Calculated properties

the RPA on the volume (on r2SCAN's orbitals) gives Li2Mg3Cl8 (C2/m, No. 12) a RPA atomic volume of 20.70 A^3/atom.